Computed values

At the r2SCAN with HSE06 band edges level, a Se self-interstitial (Se_i) in tetragonal Zn2SeS (space group #115) shows a number of unpaired electrons (q = +2) of 0.00, a number of unpaired electrons (q = +1) of 1 and a number of unpaired electrons (q = 0) of 0.00. According to r2SCAN+rVV10 with HSE06 band edges, H vacancy in C6H5K2NaO7 (space group P-1) (site 2i at 0.28 0.7 0.89) (remark: further charges may be stable) has an ε(+1/0) − Ev of 2.66 eV, an Ec − ε(+1/0) of 3.58 eV, an ε(0/-1) − Ev of 3.41 eV and an Ec − ε(0/-1) of 2.83 eV. According to HSE06 hybrid DFT, the H-H pair (H_i–H_i) in β-Si3N4 has a binding energy of the complex for (H_i-H_i)^{••} formed from H_i^{•} + H_i^{•} (positive means attraction) of -0.84 eV, a binding energy of the complex for (H_i-H_i)^{×} formed from H_i′ + H_i^{•} (positive means attraction) of 3.03 eV and a binding energy of the complex for (H_i-H_i)′′ formed from H_i′ + H_i′ (positive means attraction) of -0.37 eV. According to r2SCAN meta-GGA, a triclinic La4Cu6MnS10(1-13) slab (space group #2) (outermost layer 2 S, subsurface La, from the bulk band edges) has an ionisation energy of 4.55 eV.